First-principles data

| formula | space group | functional | theoretical E_g^dir [eV] |
|---|---|---|---|
| monoclinic O5TaV | P2_1/c | r2SCAN+U+rVV10 | 2.81 |